Calculated properties

Calculations on aniline adsorbed on fluorinated α-Al2O3(0001), with 15.3 bridging F per nm² (coverage 0.73 per nm², intact) with rev-vdW-DF2//r²SCAN+rVV10 (remark: not checked against measurements) yield a ΔE_ads (negative means binding) of -0.42 eV.
With vdW-DF2, we obtain for 4-hydroxypent-3-en-2-one adsorbed on the bare Pt(111) surface (coverage 0.94 per nm², intact) (remark: the same calculation in r2SCAN+rVV10 missed its lab check) a ΔE_ads (negative means binding) of -0.30 eV.
Calculations on the SiH2/RuAl(110) adsorption system with a bare substrate (coverage 1.00 per nm², intact) with RPBE (remark: the same calculation in r2SCAN+rVV10 missed its lab check; at best metastable, as a reacted form is lower in r2SCAN+rVV10) yield a ΔE_ads (negative means binding) of -3.49 eV.
Calculations on tricarbonyl(1,3-cyclohexadiene)ruthenium adsorbed on bare Cu2O(111) (coverage 0.81 per nm², intact) with HSE06-D3//r²SCAN+rVV10 (remark: not checked against measurements; a bond of the surface opens) yield a ΔE_ads (negative means binding) of -1.84 eV.
Calculations on clean beta-phase Si3N4(0001) substrate after SiCl4 adsorption (coverage 0.67 per nm², intact) with RPBE-D3//r²SCAN+rVV10 (remark: not checked against measurements; the surface is metastable, as it has a lower form; at best metastable, as a reacted form is lower in r2SCAN+rVV10) yield a ΔE_ads (negative means binding) of -2.29 eV.
With optB88-vdW//rev-vdW-DF2, we obtain for CH3C(CH2)OH on the mixed aluminum/cobalt-terminated CoAl (110) surface (remark: the same calculation in rev-vdW-DF2 missed its lab check) a binding energy to the surface (negative if bound) of -1.44 eV and an energy of formation from CH4(g), H2O(g) and H2(g) of 1.87 eV.
Calculations on SiHI3 adsorbed on the Si-terminated TiSi(210) surface (b < c < a) with RPBE//rev-vdW-DF2 (remark: the same calculation in rev-vdW-DF2 missed its lab check; an adsorbate has partly split; some starts fell apart, so it may be short-lived) yield a binding energy to the surface (negative if bound) of -0.49 eV and an energy of formation from HI(g), SiH4(g) and H2(g) of -2.30 eV.
With HSE06-D3//r²SCAN+rVV10, we obtain for HNMe2 adsorbed on hydroxylated wurtzite ZnO(0001), with 5.6 bridging OH per nm² (coverage 0.92 per nm², intact) (remark: not checked against measurements; the slab has an unscreened polarization field; a bond of the surface opens) a ΔE_ads (negative means binding) of -1.09 eV.
With rev-vdW-DF2, we obtain for WOCl4 adsorbed on a bare NiSi(010) slab, Pnma convention with the shortest lattice constant along b (coverage 0.89 per nm², intact) (remark: not checked against measurements; may include a relaxation of the slab itself; the thin slab distorts; the surface is metastable, as it has a lower form; at best metastable, as a reacted form is lower in r2SCAN+rVV10) a ΔE_ads (negative means binding) of -2.93 eV.
Calculations on SiH2(NEt2)2 adsorbed on bare TiN(100) (coverage 0.56 per nm², intact) with r²SCAN+rVV10 (remark: this method missed its lab check) yield a ΔE_ads (negative means binding) of -2.63 eV.
With RPBE-D3//r²SCAN+rVV10, we obtain for TaF5 adsorbed at the bare (101) facet of anatase-phase TiO2 (coverage 0.86 per nm², intact) (remark: not checked against measurements; counts from the monomer, though the vapour can be largely dimers) a ΔE_ads (negative means binding) of -1.56 eV.
With rev-vdW-DF2//r²SCAN+rVV10, we obtain for BH3 adsorbed on hydroxylated m-HfO2(-111), 2.3 terminal + 2.3 bridging OH nm⁻² (coverage 0.76 per nm², intact) (remark: not checked against measurements; counts from the monomer, though the vapour can be largely dimers) a ΔE_ads (negative means binding) of -1.87 eV.
With rev-vdW-DF2, we obtain for MoOI adsorbed on Mo(110) (remark: this method missed its lab check) a binding energy to the surface (negative if bound) of -6.57 eV and a formation energy relative to Mo(s), HI(g), H2O(g) and H2(g) of -3.14 eV.
With rev-vdW-DF2, we obtain for Al(CH3CH(CH2)CH3)2F(ads) on Al3Ta(110) (Al termination) (remark: this method missed its lab check) a binding energy to the surface (negative if bound) of -1.92 eV and a formation energy relative to Al(s), CH4(g), HF(g) and H2(g) of 1.87 eV.
Calculations on di-sec-butylamine adsorbed on bare Cu(111) (coverage 0.67 per nm², intact) with rev-vdW-DF2 (remark: the same calculation in r2SCAN+rVV10 missed its lab check) yield a ΔE_ads (negative means binding) of -1.05 eV.
With optB88-vdW//rev-vdW-DF2, we obtain for SiH3N(CH3)2 adsorbed on Ni-terminated δ-Ni2Si(100) (axes b < a < c) precovered with 1.3 iPr-amd per nm² (1.57 nm² cell, iPr-amd: N,N'-diisopropylacetamidinate) (remark: the same calculation in rev-vdW-DF2 missed its lab check on clean surfaces; the surface itself rearranges; the layer rearranges into a higher form than its reference, and a lower one may exist) a binding energy to the surface (negative if bound) of -1.70 eV.
Calculations on Ti(OiPr)4 adsorbed on bare bixbyite In2O3(111) (coverage 0.56 per nm², intact) with r²SCAN+rVV10 (remark: not checked against measurements) yield a ΔE_ads (negative means binding) of -3.18 eV.
With optB88-vdW//rev-vdW-DF2, we obtain for AlH3(N(CH3)3) adsorbed on Al/Ni-terminated NiAl(110) precovered with 12.8 Al per nm² (0.94 nm² cell) (remark: the same calculation in rev-vdW-DF2 missed its lab check on clean surfaces) a binding energy to the surface (negative if bound) of -1.10 eV and an adsorption energy relative to that on the clean surface (positive = destabilized) of 0.73 eV.
With ωB97M-V//r²SCAN+rVV10, we obtain for HBr adsorbed on amorphous Si2N2O with 1.7 NH2, 3.4 OH and 3.4 NH per nm² (coverage 0.85 per nm², intact) (remark: not checked against measurements; one small patch, and a learned potential made the glass; the surface is metastable, as it has a lower form; at best metastable, as a reacted form is lower in r2SCAN+rVV10) a ΔE_ads (negative means binding) of -0.41 eV.
Calculations on AlHMe2 adsorbed on Si(100)-(2×1), with one Cl on each dimer atom (coverage 0.85 per nm², intact) with RPBE-D3//r²SCAN+rVV10 (remark: not checked against measurements; counts from the monomer, though the vapour can be largely dimers; at best metastable, as a reacted form is lower in r2SCAN+rVV10) yield a ΔE_ads (negative means binding) of -0.24 eV.
Calculations on 3-hexyne adsorbed on hydroxylated monoclinic ZrO2(-111), with 4.5 bridging OH per nm² (coverage 0.75 per nm², intact) with r²SCAN+rVV10 (remark: not checked against measurements) yield a ΔE_ads (negative means binding) of -0.81 eV.
Calculations on adsorbed cyclo-C(CH2CH3)CH2CH2CH2CH2CH on the (10-11) surface of ruthenium with optB88-vdW//rev-vdW-DF2 (remark: the same calculation in rev-vdW-DF2 missed its lab check) yield a binding energy to the surface (negative if bound) of -1.53 eV and a ΔE_f [CH4(g)/H2(g) reference] of 4.79 eV.
Calculations on C2H2 adsorbed on α-cristobalite SiO2(101) with 4.9 single silanols per nm² (coverage 0.61 per nm², intact) with ωB97M-V//r²SCAN+rVV10 (remark: the same calculation in r2SCAN+rVV10 missed its lab check; at best metastable, as a reacted form is lower in r2SCAN+rVV10) yield a ΔE_ads (negative means binding) of -0.33 eV.
Calculations on EtI adsorbed on bare RuO2(110) (coverage 0.85 per nm², intact) with rev-vdW-DF2 (remark: the same calculation in r2SCAN+rVV10 missed its lab check) yield a ΔE_ads (negative means binding) of -1.32 eV.
With RPBE//rev-vdW-DF2, we obtain for SiF2I2 on MnP-type RhSi(011), Si-terminated, in the b < a < c axis setting (remark: the same calculation in rev-vdW-DF2 missed its lab check) a binding energy to the surface (negative if bound) of 0.25 eV and a formation energy (gas-phase reference states: HF, SiH4, HI, H2) of -3.12 eV.
With rev-vdW-DF2, we obtain for MeSH adsorbed on Ir(111), with a quarter layer of O in fcc hollows (2×2) (coverage 0.98 per nm², intact) (remark: not checked against measurements) a ΔE_ads (negative means binding) of -1.60 eV.
With r²SCAN+rVV10, we obtain for SiH(NMe2)3 adsorbed on AlN(0001), with NH2 on three in four of the top Al atoms and NH3 on the rest (coverage 1.00 per nm², intact) (remark: not checked against measurements; the slab has an unscreened polarization field) a ΔE_ads (negative means binding) of -0.63 eV.
With RPBE-D3//r²SCAN+rVV10, we obtain for NF3 adsorbed on hydroxylated bixbyite Y2O3(111), with 3.1 bridging OH per nm² (coverage 0.52 per nm², intact) (remark: not checked against measurements; at best metastable, as a reacted form is lower in r2SCAN+rVV10) a ΔE_ads (negative means binding) of -0.16 eV.
With RPBE//rev-vdW-DF2, we obtain for CoCp2 adsorbed on Co/Si-terminated CoSi(100) precovered with 20.5 Co per nm² (1.56 nm² cell) (remark: the same calculation in rev-vdW-DF2 missed its lab check on clean surfaces; may include the slab's own magnetism; it may split as it lands) a binding energy to the surface (negative if bound) of -0.28 eV and an adsorption energy relative to that on the clean surface (positive = destabilized) of 0.02 eV.
With rev-vdW-DF2, we obtain for AlH(CH3)2 adsorbed on the CH3-precovered Al-terminated θ-CuAl2(001) surface (6.8 CH3/nm²) (1.46 nm² cell) (remark: this method missed its lab check on clean surfaces; the surface itself rearranges; the layer rearranges into a higher form than its reference, and a lower one may exist) a binding energy to the surface (negative if bound) of -0.84 eV and an adsorption energy relative to that on the clean surface (positive = destabilized) of 0.69 eV.
With RPBE-D3//r²SCAN+rVV10, we obtain for Si(nPr)Cl3 adsorbed on bare α-MoO3(010) (coverage 0.77 per nm², intact) (remark: not checked against measurements) a ΔE_ads (negative means binding) of -0.40 eV.
With RPBE//rev-vdW-DF2, we obtain for H2/Si-terminated CoSi2(111) with an Cl precoverage of 8.1 nm⁻² (1.12 nm² cell) (remark: the same calculation in rev-vdW-DF2 missed its lab check on clean surfaces; the surface itself rearranges) a binding energy to the surface (negative if bound) of 0.00 eV and an adsorption energy relative to that on the clean surface (positive = destabilized) of -0.01 eV.